Compound	Space group	System	Method	Remark	Result
YCo4Sn6 (100) surface	I-42m	9.9 Å film	PBEsol	-	work function Φ 4.32 eV
Mg2Cd2Zn2Se5S	C2	-	PBEsol	-	orientationally averaged effective hole mass (harmonic average) 0.322 mₑ; G_Hill 18.78 GPa; polycrystalline Young's modulus (Hill) 50.70 GPa; highest zone-center phonon frequency of the computed cell 328.8 1/cm; alloy formation enthalpy from the Imm2 parent compounds MgCdZnS3 and MgCdZnSe3 -0.451 meV/atom; VRH Poisson's ratio 0.350
Fr2NiCl6 (110) surface	Fm-3m	10.9 Å film	HSE06	-	mean NN distance 2.539 Å; film thickness (nucleus to nucleus) 10.39 Å; min. internuclear distance 2.206 Å
Hf4GePN2	P-6m2	neutral phosphorus vacancy, 32-atom cell	r2SCAN	-	avg. 1NN radial relaxation around the defect (+ outward, − inward) 0.006 Å; max. displacement of host atoms 0.045 Å
YScCu2O4	P-3m1	-	r²SCAN+rVV10	-	enthalpy of formation -2.59 eV per atom
LiScIrSb	F-43m	(110) surface, 6.8 Å film	r2SCAN	-	mean NN distance 2.667 Å; film thickness (nucleus to nucleus) 7.569 Å; min. internuclear distance 2.606 Å
Y2ZnGa3 (11-20) surface	P3m1	6.5 Å film	HSE06	doubtful	mean density of states in a window of roughly ±0.2 eV centred on EF 0.385 states/eV per atom
In5GaP5As	Cm	tellurium-for-phosphorus substitution (site 5 of 5), 1 in 15	PBEsol	doubtful	substitutional energy 0.51 eV
Al2TeSSe	Cc	-	PET-MAD-S 1.6 (machine-learned potential)	-	G_Hill 16.39 GPa; polycrystalline Young's modulus (Hill) 40.76 GPa; highest zone-center phonon frequency of the computed cell 462.5 1/cm; alloy formation enthalpy from the I41md parent compounds Al2S2Se and Al2Te2Se 1.193 meV/atom; VRH Poisson's ratio 0.243; polycrystalline P-wave velocity 3.784 km s⁻¹
Hf3Ru2Ir (110) surface	P4/mmm	9.2 Å film	r2SCAN	-	mean density of states in a window of roughly ±0.2 eV centred on EF 0.415 states/eV per atom
Ag9Cu3Sn4	Pm	-	r2SCAN	doubtful	mean density of states in a window of roughly ±0.4 eV centred on EF 0.278 states/eV per atom
Rb4O8I3Cl	Imm2	-	PBEsol	-	CBM effective mass 0.48 mₑ
W4PtCuAl10	I4/mmm	iron-for-aluminum substitution (next to 8 Al and 4 W), 10% Fe	HSE03	-	mean density of states in a window of roughly ±0.4 eV centred on EF 0.312 states/eV per atom; degree of spin polarisation around EF -19.03 %; total spin magnetic moment of the cell 5.031 μB; largest local magnetic moment (spin contribution) 3.397 μB
Ti5Pd	Cmmm	tungsten-for-titanium substitution (site 2 of 3), 1 in 20	r2SCAN	-	mean density of states in a window of roughly ±0.4 eV centred on EF 1.269 states/eV per atom
CrRuIr6	P4/mmm	cobalt-for-ruthenium substitution, 1 in 4	r2SCAN	-	mean density of states in a window of roughly ±0.4 eV centred on EF 0.867 states/eV per atom; degree of spin polarisation around EF 9.91 %; largest local magnetic moment (spin contribution) 2.466 μB
orthorhombic Pd2Sn	-	titanium-for-tin substitution, 1 in 8	rev-vdW-DF2	-	mean density of states in a window of roughly ±0.4 eV centred on EF 0.424 states/eV per atom
Bi3Te2S	P-3m1	B substituting for S, 1 in 6	rVV10	doubtful	substitutional energy 4.33 eV
VW2CN2	P-6m2	molybdenum-for-tungsten substitution, 1 in 8	PET-OMat-S (machine-learned potential)	-	substitutional energy -0.20 eV
HfTi2Fe3Rh3Ga3	Imm2	-	r2SCAN	-	enthalpy of formation -0.57 eV per atom
Ge3Si	P21/m	(100) surface, 13.7 Å film, hydrogen-capped	SG4	-	VBM depth below vacuum 4.17 eV
CsTcF6	R-3m	-	rSCAN	doubtful: the average over energy may be far from the value at the Fermi level itself, and can even change the other way	mean density of states in a window of roughly ±0.4 eV centred on EF 1.045 states/eV per atom
SrAu2Zn2 (100) surface	I4/mmm	8.4 Å film	OFR2	-	work function Φ 3.61 eV
Ga3N2As	P3m1	-	SOGGA	-	mean density of states in a window of roughly ±0.4 eV centred on EF 0.114 states/eV per atom
Pb2SnSe2Te	P-3m1	iodine-for-tellurium substitution, 1 in 4	r²SCAN+rVV10	-	theoretical electronic gap between occupied and empty levels 0.000 eV